Calculations on the reaction Ni(CH2CHCH2)(Cp)* → Ni(Cp)* + CH2CHCH2* on Al/Ni-terminated NiAl(110) precovered with 10.7 H per nm² (0.94 nm² cell) with rev-vdW-DF2 (remark: this method missed its lab check on clean surfaces' barriers; DFT didn't follow the whole path; the clean surface's value is doubtful) yield a change in transition-state energy from the clean surface, with both energies relative to the gas of -0.30 eV.

Calculations on surface Al(CH3)3 splitting into Al(CH3)2 and CH3, all adsorbed, on Al/Sc-terminated Al3Sc(111) precovered with 7.7 Br per nm² (supercell area of 1.16 nm²) with optB88-vdW//rev-vdW-DF2 (remark: the same calculation in rev-vdW-DF2 missed its lab check on clean surfaces' barriers; it binds differently on the clean surface) yield a change in transition-state energy from the clean surface, with both energies relative to the gas of 2.06 eV.